First-principles data

| Formula | Symmetry | Case | Functional | Computed electronic band gap [eV] |
|---|---|---|---|---|
| orthorhombic Mg₃ScTe₄ | Cmmm, #65 | in the Mg₃YTe₄ lattice | HSE06 hybrid DFT | 0.00 |
| tetragonal FeSb₂O₆ | P4₂/mnm, #136 | - | TM | 0.00 |
| monoclinic CsRbAg₆Te₄ | C2/m, #12 | under uniaxial strain of +1.6% in the [001] direction | HSE06 hybrid DFT | 2.72 |
| monoclinic Mg₄Zn₃CdSe₈ | C2, #5 | under uniaxial strain of +3% in the [001] direction | mBJ | 3.10 |